Simulation summary

Crystal & Symmetry & Case & Functional & Remark & Mean electron mass [m_e] \\
\hline
CaSnPbCl₆ & P312 & -1.2% equibiaxial strain in (0001) & GGA-PBE & doubtful & 0.58 \\